compound, symmetry, functional, E_f [eV atom⁻¹], expt.
CoFe2S3, Pmmn, r²SCAN, -0.50, -
PoO2, Fm-3m, r²SCAN, -1.01, "formation enthalpy = -252 kJ/mol (cubic, 298.15 K)"